compound  system  method  remark  result
bare Mo(110)  band of the umbrella of CH3 bonded to three Mo (mixed with the antisymmetric deformation of CH3 bonded to three Mo; one mode per cell) at the reacting site before the step Me* + H* → CH4 (earlier: CH4 dissociates at a bond to H), 1.1 nm² cell  r²SCAN+rVV10  not checked against measurements  absolute IR intensity A per cell (E-field perpendicular to the surface) 20 km/mol
CF$_2$ on Pt(111) with one fcc-hollow O per four surface Pt atoms in a (2×2) arrangement  molecular adsorption, coverage 0.94 nm⁻²  r²SCAN+rVV10  at best metastable, as a reacted form is lower in r2SCAN+rVV10; a bond of the surface opens  d$_{min}$(C_ads-Pt_surf) 2.07 angstrom; d$_{min}$(C_ads-O_surf) 1.31 angstrom; largest change in C–F bond distance upon adsorption 0.059 angstrom
the reaction AlH(dmap)* → Al(dmap)* + H* on Al-terminated Ni2Al3(10-11)  dmap: 1-dimethylamino-2-propoxide  r²SCAN+rVV10//rev-vdW-DF2  the same calculation in rev-vdW-DF2 missed its lab check  activation barrier relative to the adsorbed reactant 0.55 eV
the aqueous cleavage of the Si-Si bond of Si(OH)3-Si(GeH3)3 (a cluster model of SiGe) by HF  3 further explicit waters, etchant at 1 mol/L, an alternative to the lowest path found, associative path  LC-ωPBE-D3(BJ)/SMD//B3LYP-D4  this method missed its lab check  overall free-energy barrier ΔG‡ (25 °C, largest climb from the reactants or any earlier minimum) 82.3 kJ mol⁻¹
Nb$_2$O$_5$ in the amorphous state  reaction Nb-O + CH3OH → Nb-OCH3 + H-O of one molecule with one Nb-O bond, prior to gas exposure, at one typical 2.05 Å bond between the Nb to be attacked (bound to 7 O) and the leaving O (bound to 2 Nb, bond angle 110°)  r²SCAN+rVV10  a learned potential made the glass  Bader charge on the attacked Nb atom 2.85 e; partial charge (Bader) on the leaving O -1.05 e
diffusion of nitrogen atoms along the Σ9 coincidence-site-lattice symmetric tilt boundary (221)[1$\bar{1}$0] in fcc copper  -  PBEsol  the same calculation in r2SCAN missed its lab check  total activation energy for diffusion along [1$\bar{1}$0] 0.25 eV; total activation energy for diffusion along [11$\bar{4}$] 1.12 eV; minimum activation energy over directions, referenced to bulk diffusion -0.83 eV; activation energy of the triple product sδD_gb minus that of bulk diffusion (easiest direction) -1.44 eV
thermal ALD of CuAl2 on Al/Cu-terminated θ-CuAl2(101) from Cu(hfac)2, then AlCl3, then H2  doses: 10 Pa for 2 s then 100 Pa for 10 s then 100 Pa for 10 s, with 5 s purges, hfac: hexafluoroacetylacetonate  a mean-field microkinetic model on optB88-vdW//rev-vdW-DF2 (worse than guessing on published processes)  this model missed its lab check; the precursor already loosens a ligand as it lands; the model has no sink for the precursor's carbon, so any that stays limits growth; saturation is unsure, as dense layers rebuild the surface; no growth of CuAl2; that may be false, as this functional puts deposition too far uphill; not yet steady  net Al deposition per ALD cycle at 400 °C 0.00 atoms/nm²; net Cu deposition per ALD cycle at 400 °C 0.012 atoms/nm²
alpha-Al$_2$O$_3$  Te at the O position ($\mathrm{Te_{O}}$), total spin moment of 1 μB in the +3 charge state and 0 μB in the +2 charge state, with a metastable structure in the +3 charge state  r²SCAN  one charge is never the lowest (negative U); such energies were too low in their lab check  vertical transition energy for radiative electron capture, initial charge state +3 4.39 eV; vertical photoionization energy for electron emission from charge state +2 6.86 eV; E$_{em}$^vert (h⁺ capture, initial q = +2) 0.29 eV; Franck-Condon photoionization energy for hole release from charge +3 2.76 eV